We ran LAK on r2SCAN geometries on an O atom (bonded to 1 In and 3 Ga; 3.06 Å from the defect) at an O vacancy holding one H (charge +1; as H on metal; the missing O was bonded to 2 In and 1 Ga; nearest metals Ga at 1.7 Å, In at 2.1 Å, In at 2.3 Å, Ga at 3.4 Å and Ga at 3.5 Å) in amorphous In-Ga-O with In:Ga = 1:2 (remark: such values missed their lab check; a learned potential made the glass) and found that its ¹⁷O quadrupolar coupling constant C_Q is 2.80 MHz.